Calculated properties

With PBE0-D3(BJ)//ωB97X-D3(BJ), we obtain for the gas-phase dissociative ionization e⁻ + RuH(iPr-amd)(CO)2 → Ru(iPr-amd)(CO)2⁺ + H + 2 e⁻ (iPr-amd: N,N'-diisopropylacetamidinato) (remark: not checked against measurements; a ground state's spin is unsure) a thermochemical threshold at 0 K of 9.65 eV.